Simulation summary

| Compound | Space group | Case | Method | Remark | Result | lab value |
|---|---|---|---|---|---|---|
| Ag2MgGeS4 | #121 | - | PBEsol | doubtful | mean electronic relative permittivity 8.492; long-wavelength refractive index (mean over directions) 2.914 | - |
| strontium hafnium selenide (SrHfSe3) | #140 | - | PBEsol | doubtful | mean electronic relative permittivity 12.14; long-wavelength refractive index (mean over directions) 3.485 | - |
| C5RuSe5 | #15 | - | r²SCAN | - | mean electronic relative permittivity 5.346; long-wavelength refractive index (mean over directions) 2.312 | - |
| KIrSe2 | #166 | - | PBEsol | doubtful | mean electronic relative permittivity 10.81; long-wavelength refractive index (mean over directions) 3.288 | - |
| MgCd2ZnTe4 | #111 | - | GAM | doubtful | mean electronic relative permittivity 7.971; long-wavelength refractive index (mean over directions) 2.823 | - |
| KSrSb | #129 | - | PBEsol | doubtful | mean electronic relative permittivity 6.286; long-wavelength refractive index (mean over directions) 2.507 | - |
| Ag2BiSbO4 | #5 | in the unit cell of K2BiSbO4 | PBEsol | doubtful | mean electronic relative permittivity 5.830; long-wavelength refractive index (mean over directions) 2.414 | - |
| Pb2AlNbO6 | #225 | - | PBEsol | - | mean electronic relative permittivity 6.861; long-wavelength refractive index (mean over directions) 2.619; birefringence (extraordinary less ordinary index) 0.000 | - |
| Ag2SbOF5 | #44 | - | PBEsol | doubtful | mean electronic relative permittivity 2.644; long-wavelength refractive index (mean over directions) 1.626 | - |
| InGaB2N4 | P3m1 | - | PBEsol | doubtful | mean electronic relative permittivity 7.509; long-wavelength refractive index (mean over directions) 2.740 | - |
| CsLiZnTe2 | #119 | - | EV93 | - | mean electronic relative permittivity 5.672; long-wavelength refractive index (mean over directions) 2.382 | - |
| ScBiSe3 | #11 | - | PBEsol | doubtful | mean electronic relative permittivity 12.02; long-wavelength refractive index (mean over directions) 3.466 | - |
| silicon(IV) oxide (SiO2) | #14 | (001)-plane biaxial strain: -3% | GAM | - | mean electronic relative permittivity 2.149; long-wavelength refractive index (mean over directions) 1.466 | unstrained SiO2 (amorphous): electronic permittivity 2.13; unstrained SiO2 (quartz, P3121): refractive index 1.54 (natural) |
| NaZnP | P-6m2 | - | PBEsol | doubtful | mean electronic relative permittivity 9.121; long-wavelength refractive index (mean over directions) 3.020 | - |
| Zn2P2O7 | P21/c | - | r2SCAN+D3(BJ)-ATM | - | mean electronic relative permittivity 2.987; long-wavelength refractive index (mean over directions) 1.728 | - |
| BaAg2SiS3Se | #36 | - | PBEsol | doubtful | mean electronic relative permittivity 7.054; long-wavelength refractive index (mean over directions) 2.656 | - |
| MgZrSi2O7 | C2 | - | HLE16 | - | mean electronic relative permittivity 2.982; long-wavelength refractive index (mean over directions) 1.727 | - |
| SrSnS2 | #166 | - | PBEsol | doubtful | mean electronic relative permittivity 8.219; long-wavelength refractive index (mean over directions) 2.867 | - |
| Ba2CaSb2 | #164 | - | EV93 | doubtful | mean electronic relative permittivity 9.838; long-wavelength refractive index (mean over directions) 3.137 | - |
| NaBeSb | #129 | - | PBEsol | doubtful | mean electronic relative permittivity 10.36; long-wavelength refractive index (mean over directions) 3.219 | - |
| HgZn3S4 | #156 | ε_biax = +2% in the (0001) plane, all other strains zero | r²SCAN | doubtful | mean electronic relative permittivity 6.155; long-wavelength refractive index (mean over directions) 2.481 | - |
| InGaAl2O6 | Cm | - | r2SCAN+D3(BJ) | - | mean electronic relative permittivity 3.605; long-wavelength refractive index (mean over directions) 1.899 | - |
| lithium bismuthate (LiBiO3) | #161 | - | PBEsol | doubtful | mean electronic relative permittivity 6.779; long-wavelength refractive index (mean over directions) 2.604 | - |
| NaLiV2S4 | #164 | - | r2SCAN+D3(BJ) | doubtful | mean electronic relative permittivity 14.98; long-wavelength refractive index (mean over directions) 3.870 | - |